Calculated properties

one-shot HSE06 on r2SCAN+rVV10 orbitals and geometries predicts that an M-phase (P21/c) HfO2 (-111) film with 6 layers of metal ions and vacuum on both sides (with 2 H2O taken up on each face, doped with 2 Y for Hf and 1 O vacancy per 44 Å² cell, dopants in the outermost cation layer) (remark: not checked against measurements; includes a lasting rearrangement of the host) has an energy to dissolve bixbyite Y2O3 in the host and precipitate monoclinic HfO2 of -0.158 eV per Y.